Calculated properties

Within r2SCAN, trigonal O6PaSiV (P312) is found to have a field gradient Vzz (V) of 9.67 ×10²¹ V/m², a field gradient's asymmetry (V) of 0.01, a quadrupole coupling size (V) of 12.2 MHz, a highest NQR line (V) of 2.61 MHz, a field gradient Vzz (Si) of 0.10 ×10²¹ V/m² and a field gradient's asymmetry (Si) of 0.04.